Compound & Symmetry & Case & Method & Work function [eV] \\
\hline
Co2SrGe2 & No. 139 & (101) slab, 11.2 Å film & DFT-PBE & 4.24 \\